Relaxed structures from a DFT study of a vacancy of Ti in SrTiO3 (I4/mcm)

They can include metastable forms and reference structures, such as a clean host or a free molecule. Learned potentials proposed many of the starting structures, and made any amorphous part.

A periodic cell (O78Sr26Ti25, charge -3, net moment 1 μB), relaxed in HSE06:
129
Lattice="11.0356 -5.5178 0 8.2767 8.2767 3.913 -2.7588 2.759 11.7386" pbc="T T T"
Sr 11.049 -2.605 1.837
Sr 2.732 -0.026 1.944
O 8.358 -2.845 1.983
O 5.513 0.011 1.955
O 2.881 2.613 1.956
Sr 5.493 2.737 1.992
Sr 8.323 -0.124 2.053
O 10.941 0.056 2.109
O 6.848 -1.503 3.844
O 12.364 -1.51 3.839
O 6.823 4.038 3.821
Ti 8.27 -2.788 3.919
O 4.081 -1.299 3.872
Ti 5.488 -0.029 3.875
Ti 11.026 0.011 3.866
O 1.511 1.251 3.93
O 7.016 1.275 3.87
O 12.517 1.269 3.932
O 15.261 1.424 3.949
Ti 2.745 2.749 3.891
Ti 8.254 2.722 3.926
Ti 13.812 2.764 3.928
Ti 19.296 2.762 3.933
O 12.343 4.02 3.863
O 15.086 4.131 3.937
O 4.08 4.189 3.867
O 9.596 4.21 3.908
Ti 5.484 5.502 3.917
Ti 10.98 5.459 3.887
O 6.999 6.787 3.92
O 9.775 -4.082 3.984
O 9.587 -1.338 3.998
O 4.278 1.432 3.999
O 9.743 1.455 4.04
O 9.752 6.922 3.958
Sr 11.032 -2.739 5.831
O 5.612 -0.11 5.84
Sr 2.771 -0.013 5.827
Sr 13.792 -0.002 5.849
O 8.243 2.821 5.795
O 5.521 5.458 5.843
O 8.281 8.316 5.848
O 8.248 -2.771 5.882
O 11.153 -0.07 5.94
Sr 8.263 -0.021 5.872
Sr 11.038 2.721 5.881
O 2.76 2.795 5.875
Sr 5.52 2.756 5.856
O 13.763 2.755 5.877
Sr 16.545 2.757 5.857
Sr 8.254 5.499 5.855
O 11.113 5.459 5.855
Sr 13.802 5.459 5.872
O 4.071 1.229 7.728
O 6.817 1.459 7.727
O 9.592 6.777 7.744
O 9.835 -1.549 7.814
Ti 5.49 -0.069 7.783
Ti 11.006 -0.038 7.815
O 9.583 1.244 7.76
O 15.09 1.261 7.769
O 1.254 1.507 7.804
Ti 8.239 2.731 7.848
Ti 2.773 2.782 7.798
O 9.796 4.034 7.781
O 15.296 4.025 7.814
O 6.995 4.249 7.787
Ti 5.536 5.529 7.822
Ti 11.019 5.478 7.797
O 6.822 6.978 7.763
Ti 8.281 8.292 7.805
Ti 8.231 -2.76 7.854
O 7.108 -1.253 7.902
O 12.343 1.476 7.873
Ti 13.749 2.726 7.86
O 4.27 4.01 7.865
O 1.553 4.222 7.911
O 12.55 4.226 7.854
Sr 5.557 2.605 9.637
O 8.249 2.768 9.609
O 5.467 -0.004 9.749
Sr 2.751 5.523 9.744
Sr 8.316 5.469 9.709
O 11.045 5.569 9.736
Sr 5.514 8.327 9.714
O 8.359 -2.846 9.769
Sr 2.786 -0.042 9.788
O 11.054 -0.018 9.773
O 2.857 2.608 9.786
O 13.895 2.727 9.776
Sr -0.02 2.762 9.779
Sr 13.775 5.483 9.754
O 5.567 5.628 9.789
O 8.332 8.193 9.785
Sr 8.285 0.118 9.879
Sr 10.83 2.744 9.881
O 6.843 -1.525 11.661
O 9.659 -1.375 11.716
Ti 5.563 0.046 11.734
Ti 11.047 -0.003 11.739
O 6.899 1.159 11.718
O 12.641 1.235 11.727
O 1.455 1.274 11.741
Ti 2.692 2.616 11.701
O 5.576 3.808 11.696
O 1.497 4.037 11.652
O 12.294 3.98 11.659
O 4.177 4.199 11.716
O 15.052 4.293 11.747
O 9.579 4.423 11.705
Ti 10.942 5.518 11.724
Ti 5.575 5.766 11.746
O 7.194 6.6 11.735
O 12.65 6.745 11.704
Ti 8.326 8.327 11.704
O 6.788 9.442 11.691
O 9.921 1.345 11.809
O 4.183 1.372 11.831
Ti 13.715 2.789 11.76
O 4.346 7.087 11.79
O 9.901 7.109 11.767
Sr 10.884 2.788 13.63
O 13.778 2.805 13.663
Sr 8.32 5.447 13.732
O 5.641 5.524 13.668
O 11.097 5.481 13.689
Sr 13.771 5.519 13.718
O 8.277 8.279 13.694
Sr 5.5 8.331 13.766

A periodic cell (O78Sr26Ti25, charge -2), relaxed in HSE06:
129
Lattice="11.0356 -5.5178 0 8.2767 8.2767 3.913 -2.7588 2.759 11.7386" pbc="T T T"
Sr 11.021 -2.98 1.825
Sr 2.582 -0.067 1.843
Sr 8.294 -0.057 1.945
Sr 5.533 2.667 1.883
O 8.32 -2.736 1.986
O 5.415 0.04 1.997
O 11.029 0.078 1.991
O 2.864 2.78 2.001
O 9.818 -1.47 3.909
O 12.563 -1.264 3.891
O 7.014 -1.213 3.87
Ti 11.079 -0.105 3.878
Ti 5.5 -0.038 3.885
O 12.452 1.448 3.932
O 1.291 1.488 3.878
O 6.792 1.565 3.89
Ti 2.73 2.651 3.876
Ti 8.343 2.676 3.891
Ti 13.718 2.869 3.895
O 12.553 4.229 3.888
O 7.152 4.399 3.913
Ti 5.563 5.266 3.884
Ti 10.919 5.514 3.893
O 9.565 -4.211 4.043
Ti 8.278 -2.777 3.962
O 4.281 -1.47 4.009
O 4.02 1.282 4.011
O 9.564 1.267 3.991
O 15.208 1.295 4.006
O 16.603 1.693 3.957
O 9.852 3.937 4.005
O 4.299 3.986 3.994
O 15.223 4.096 3.968
O 9.569 6.616 3.992
O 8.254 -2.64 5.822
Sr 11.022 -2.811 5.865
Sr 2.766 -0.058 5.87
Sr 8.269 -0.04 5.891
O 11.103 -0.017 5.885
Sr 13.771 -0.044 5.897
O 5.589 0.056 5.889
Sr 5.528 2.671 5.912
Sr 11.057 2.7 5.884
O 2.675 2.784 5.902
O 8.217 2.785 5.913
O 13.786 2.805 5.901
O 5.661 5.466 5.912
Sr 8.32 5.512 5.917
O 11.148 5.512 5.924
Sr 13.8 5.526 5.882
Sr 16.574 2.874 6.015
O 8.15 8.206 6.051
O 6.817 -1.408 7.834
O 9.6 -1.267 7.83
Ti 11.024 -0.064 7.821
Ti 5.512 -0.032 7.816
O 12.534 1.31 7.819
O 4.225 1.507 7.784
O 9.763 1.493 7.781
O 15.286 1.485 7.803
Ti 2.735 2.707 7.81
Ti 8.285 2.69 7.817
Ti 13.791 2.707 7.806
O 9.603 4.242 7.825
O 4.063 4.254 7.796
O 15.104 4.266 7.834
Ti 5.532 5.452 7.792
Ti 11.044 5.471 7.809
O 9.784 6.977 7.838
Ti 8.254 8.201 7.801
Ti 8.273 -2.824 7.875
O 1.49 1.322 7.93
O 7.005 1.326 7.898
O 1.304 4.082 7.904
O 6.829 4.06 7.939
O 12.351 4.053 7.907
O 6.981 6.793 8.012
O 8.253 -2.825 9.633
Sr 2.762 5.479 9.749
Sr 2.753 -0.002 9.77
O 5.427 0.066 9.773
O 11.026 0.095 9.78
Sr 5.509 2.713 9.782
Sr 11.04 2.723 9.773
O 13.833 2.724 9.79
O 2.858 2.795 9.81
O 8.372 2.776 9.822
O 5.434 5.49 9.833
Sr 8.299 5.466 9.791
O 11.024 5.523 9.827
Sr 13.81 5.479 9.787
Sr 5.512 8.219 9.79
Sr 8.284 -0.187 9.875
Sr -0.167 2.705 9.858
O 8.417 8.293 9.863
O 6.884 -1.162 11.687
Ti 5.529 -0.073 11.749
Ti 11.051 -0.062 11.714
O 1.263 1.519 11.706
O 6.805 1.546 11.735
Ti 2.73 2.7 11.707
Ti 8.272 2.691 11.716
Ti 13.801 2.703 11.711
O 15.264 4.06 11.657
O 1.538 4.307 11.691
O 7.019 4.272 11.728
O 12.547 4.262 11.75
Ti 5.519 5.448 11.705
Ti 11.046 5.462 11.73
O 6.837 7.002 11.71
O 12.356 7.017 11.72
Ti 8.279 8.222 11.709
O 7.006 9.745 11.671
O 9.872 -1.358 11.766
O 9.576 1.337 11.832
O 4.002 1.359 11.823
O 12.353 1.556 11.754
O 9.785 4.08 11.795
O 4.079 6.83 11.787
O 9.61 6.823 11.823
O 4.262 4.072 11.858
Sr 11.019 2.729 13.649
Sr 13.841 5.611 13.599
Sr 5.558 8.284 13.637
O 13.845 2.722 13.74
Sr 8.283 5.488 13.672
O 11.131 5.521 13.729
O 5.605 5.554 13.746
O 8.229 8.261 13.716

A periodic cell (O78Sr26Ti25, charge -3, net moment 1 μB), relaxed in HSE06:
129
Lattice="11.0356 -5.5178 0 8.2767 8.2767 3.913 -2.7588 2.759 11.7386" pbc="T T T"
Sr 11.028 -2.966 1.847
Sr 2.587 -0.063 1.863
Sr 5.529 2.7 1.928
O 8.34 -2.705 1.99
O 5.389 0.05 2.007
Sr 8.283 -0.043 1.965
O 10.979 0.064 1.996
O 2.87 2.812 2.01
Ti 8.267 -2.809 3.946
O 12.524 -1.256 3.893
O 6.99 -1.215 3.869
Ti 11.05 -0.087 3.886
Ti 5.495 -0.048 3.898
O 1.285 1.507 3.905
O 6.793 1.546 3.885
O 12.399 1.471 3.893
O 17.509 1.546 3.936
Ti 2.737 2.681 3.89
Ti 8.304 2.705 3.898
Ti 13.763 2.8 3.897
O 12.581 4.217 3.91
O 7.063 4.336 3.916
Ti 5.499 5.386 3.878
Ti 10.941 5.511 3.907
O 9.543 -4.217 4.031
O 4.264 -1.459 4.032
O 9.785 -1.455 3.966
O 4.019 1.311 4.027
O 9.547 1.284 4.004
O 15.2 1.304 3.995
O 4.232 4.035 4.039
O 9.828 3.961 4.027
O 15.266 4.078 3.999
O 9.596 6.631 3.992
O 8.199 -2.682 5.825
Sr 11.022 -2.796 5.872
Sr 2.753 -0.041 5.873
Sr 8.253 -0.04 5.872
O 11.128 0.026 5.892
Sr 13.792 -0.025 5.863
O 5.596 0.068 5.901
Sr 5.519 2.705 5.885
Sr 11.058 2.709 5.871
O 2.651 2.796 5.924
O 8.186 2.783 5.922
O 13.768 2.759 5.904
Sr 16.607 2.772 5.856
O 11.156 5.533 5.928
Sr 13.792 5.506 5.876
Sr 8.259 5.562 5.853
O 5.603 5.473 5.952
O 8.194 8.244 6.064
O 9.565 -1.226 7.765
Ti 11.023 -0.059 7.816
Ti 5.499 -0.046 7.835
O 4.235 1.543 7.786
O 9.771 1.529 7.787
O 15.296 1.514 7.823
Ti 2.737 2.71 7.821
Ti 8.273 2.694 7.814
Ti 13.804 2.705 7.805
O 4.023 4.282 7.83
O 9.57 4.274 7.802
O 15.074 4.28 7.793
Ti 5.518 5.457 7.806
Ti 11.024 5.467 7.81
Ti 8.257 8.209 7.812
Ti 8.271 -2.816 7.879
O 6.768 -1.435 7.861
O 1.501 1.309 7.949
O 7.021 1.309 7.932
O 12.543 1.306 7.87
O 1.26 4.067 7.925
O 12.328 4.052 7.897
O 9.786 6.996 7.859
O 6.793 4.048 7.951
O 6.993 6.788 7.999
O 8.318 -2.749 9.633
Sr 2.742 -0.017 9.794
O 5.389 0.073 9.782
O 10.978 0.076 9.784
Sr 5.495 2.728 9.781
Sr 11.033 2.728 9.766
O 2.852 2.806 9.829
O 8.382 2.812 9.831
O 13.858 2.778 9.797
Sr 2.755 5.489 9.764
Sr 8.295 5.477 9.791
O 11.003 5.503 9.833
Sr 13.804 5.481 9.794
Sr 5.51 8.234 9.799
Sr 8.292 -0.165 9.863
Sr -0.16 2.716 9.872
O 5.43 5.513 9.852
O 8.395 8.306 9.873
O 6.912 -1.093 11.686
Ti 11.043 -0.052 11.723
O 1.264 1.529 11.71
O 6.769 1.598 11.713
O 12.317 1.586 11.702
Ti 2.728 2.715 11.725
Ti 8.265 2.707 11.723
Ti 13.789 2.71 11.718
O 15.284 4.041 11.742
O 1.544 4.333 11.702
O 7.032 4.316 11.739
Ti 5.517 5.467 11.724
Ti 11.053 5.463 11.739
O 6.796 7.045 11.73
O 12.309 7.058 11.7
Ti 8.267 8.227 11.728
O 7.023 9.781 11.683
O 9.884 -1.359 11.804
Ti 5.528 -0.041 11.756
O 9.541 1.331 11.839
O 3.985 1.357 11.846
O 9.797 4.073 11.836
O 12.562 4.301 11.756
O 4.037 6.819 11.798
O 9.573 6.81 11.823
O 4.273 4.07 11.876
Sr 11.026 2.737 13.683
O 13.748 2.694 13.722
Sr 8.281 5.498 13.699
O 11.148 5.545 13.733
Sr 5.518 8.338 13.719
O 8.233 8.253 13.73
Sr 13.875 5.544 13.751
O 5.6 5.574 13.756
